Task: estimate the r²SCAN molecular dynamics result for the recoil ejection of H from the surface of initially bare Ge(100), with buckled dimers (p(2×2)), then modified (added HCl: 4.7 per nm²) (kick along the outward normal to the H atom, which has 1 H-Ge bond to the surface and lies 0.50 Å below the highest atom, 1.28 nm² cell at 0 K, one trajectory after a recoil of 3.377 eV).
Answer: rise of the H (at 2.26 fs) 0.53 Å, rise of the H (at 5.41 fs) 1.05 Å, rise of the H (at 10.36 fs) 1.56 Å and rise of the H (at 17.68 fs) 2.06 Å